Simulation summary

| Compound | Symmetry | Method | Result |
|---|---|---|---|
| C16H16CoN2O4 | P-1 | r2SCAN+rVV10 | modulus of rigidity (G) 9.9 GPa; elastic modulus 26.0 GPa; Poisson's ratio (μ) 0.31; ρ 1.72 g/cm³; B 17.7 GPa; universal anisotropic index 11 |
| KSrZnF$_6$ | Imma, no. 74 | DFT-r2SCAN | volume per atom 15.8 Å³/atom |
| Y$_2$HfO$_5$ | C2/c, no. 15 | DFT-HSE06 | calculated minimum direct energy gap 6.36 eV; calculated band gap with SOC 6.24 eV; calculated direct band gap with SOC 6.36 eV |
| LiCa$_4$B$_3$N$_6$ | Im$\bar{3}$m, no. 229 | DFT-r2SCAN | electron density-of-states effective mass 0.43 m_e; effective density of states at the conduction band edge at 300 K 7e+18 cm⁻³; gap to the next-higher conduction band 0.89 eV; hole mass 0.86 m_e; hole DOS effective mass 1.8 m_e; effective valence band density of states (300 K) 5.8e+19 cm⁻³ |